First-principles data

r2SCAN gives L12 ZrIr3 (space group Pm-3m) a Tc using a Morel–Anderson pseudopotential μ* of 0.10 of 0.17 K and a Tc using a Morel–Anderson pseudopotential μ* of 0.16 of 0.00 K.
PBEsol with spin–orbit coupling gives skutterudite-type NiSb3 a Tc using a Morel–Anderson pseudopotential μ* of 0.10 of 0.84 K and a Tc using a Morel–Anderson pseudopotential μ* of 0.16 of 0.17 K.
PBEsol with spin–orbit coupling predicts that BaPtAs2 (space group Cmcm) has a Tc using a Morel–Anderson pseudopotential μ* of 0.10 of 1.6 K and a Tc using a Morel–Anderson pseudopotential μ* of 0.16 of 0.50 K.
r2SCAN predicts that Hf4AlSnC2 (space group P-6m2) has a Tc using a Morel–Anderson pseudopotential μ* of 0.10 of 0.00 K and a Tc using a Morel–Anderson pseudopotential μ* of 0.16 of 0.00 K.
r2SCAN predicts that ZrNbC2 (space group R-3m) has a Tc using a Morel–Anderson pseudopotential μ* of 0.10 of 9.4 K and a Tc using a Morel–Anderson pseudopotential μ* of 0.16 of 4.4 K.
r2SCAN gives Sc4As2PS (space group P2/m) a Tc using a Morel–Anderson pseudopotential μ* of 0.10 of 0.00 K and a Tc using a Morel–Anderson pseudopotential μ* of 0.16 of 0.00 K.
PBEsol with spin–orbit coupling gives Hf2Ag (space group I4/mmm) a Tc using a Morel–Anderson pseudopotential μ* of 0.10 of 0.00 K and a Tc using a Morel–Anderson pseudopotential μ* of 0.16 of 0.00 K.
PBEsol with spin–orbit coupling predicts that Ta2N (space group P-31m) has a Tc using a Morel–Anderson pseudopotential μ* of 0.10 of 0.61 K and a Tc using a Morel–Anderson pseudopotential μ* of 0.16 of 0.00 K.
r2SCAN gives Ni2GeSi (space group Pmn21) a Tc using a Morel–Anderson pseudopotential μ* of 0.10 of 0.00 K and a Tc using a Morel–Anderson pseudopotential μ* of 0.16 of 0.00 K.
r2SCAN gives ZrTiTe4 (space group P2/m) a Tc using a Morel–Anderson pseudopotential μ* of 0.10 of 0.23 K and a Tc using a Morel–Anderson pseudopotential μ* of 0.16 of 0.00 K.
PBEsol with spin–orbit coupling gives LaPtAgAl2 (space group P4/nmm) a Tc using a Morel–Anderson pseudopotential μ* of 0.10 of 1.4 K and a Tc using a Morel–Anderson pseudopotential μ* of 0.16 of 0.46 K.
PBEsol with spin–orbit coupling predicts that W3Mo (space group Immm) has a Tc using a Morel–Anderson pseudopotential μ* of 0.10 of 0.00 K and a Tc using a Morel–Anderson pseudopotential μ* of 0.16 of 0.00 K.
PBEsol with spin–orbit coupling gives LuIr2 (space group Fd-3m) a Tc using a Morel–Anderson pseudopotential μ* of 0.10 of 2.1 K and a Tc using a Morel–Anderson pseudopotential μ* of 0.16 of 0.78 K.
r2SCAN predicts that NiPdAs (space group P-62m) has a Tc using a Morel–Anderson pseudopotential μ* of 0.10 of 1.4 K and a Tc using a Morel–Anderson pseudopotential μ* of 0.16 of 0.44 K.
r2SCAN predicts that CaRh6As4 (space group P-6m2) has a Tc using a Morel–Anderson pseudopotential μ* of 0.10 of 2.3 K and a Tc using a Morel–Anderson pseudopotential μ* of 0.16 of 0.76 K.
r2SCAN gives Zr2Pd3Cu (space group P4mm) a Tc using a Morel–Anderson pseudopotential μ* of 0.10 of 0.00 K and a Tc using a Morel–Anderson pseudopotential μ* of 0.16 of 0.00 K.